MgCdPbHgSe4 [I-4]; vdW-DF3-opt1 (remark: doubtful: it includes the strain energy of another functional's geometry); E_mix (ref. MgCd2HgSe4 and MgPb2HgSe4, both I-42m): 3.342 meV/atom